Simulation summary

[MACE-MPA-0 (machine-learned potential)] O₄Se₂Sn₃ (C2): frequency of the lowest Γ-point optical mode (negative values denote imaginary frequencies) = -45.16 cm-1
[DFT-PBEsol] ordered SrHf₀.₅Ti₀.₅O₃ (P4/mmm): average volume per atom = 13.0 Å^3/atom
[DFT-PBEsol] Ta3NbO10 (Pm) (remark: doubtful: it includes the strain energy of another functional's geometry): ΔH_f = -2.91 eV per atom
[rSCAN] Cd₂ClSb (R3̄m): density of states within about 0.2 eV of the Fermi energy = 0.250 states/eV per atom, average Fermi velocity = 6.869 10⁵ m/s
[PET-OMat-S (machine-learned potential)] Ag₃Si₂Zn₃ (Pmm2) (remark: doubtful: it relaxed to a cell whose proportions differ from the given one's by over 8%): frequency of the lowest Γ-point optical mode (negative values denote imaginary frequencies) = -81.53 cm-1
[DFT (LDA)] LiMoO₅P (Pnma), under biaxial strain of +1% in the (100) plane, other dimensions fixed: mean NN distance = 1.687 Å, d_min(Mo–first shell) = 1.887 Å, longest Mo–X distance (X = first-shell neighbor) = 2.109 Å
[LAK] A15 Cr₃Si, (111) biaxial strain, ε = -2.4%: density of states within about 0.2 eV of the Fermi energy = 0.634 states/eV per atom, E_strain = 23.09 meV/atom, half-trace of the in-plane stress tensor (compression negative) = -13.50 GPa
[DFT-PBE] La₂MnPdSi₂ (P2₁/c): calculated gap between occupied and unoccupied bands at the sampled k-points (may overestimate the band gap, reported as 0 below 0.1 eV) = 0.00 eV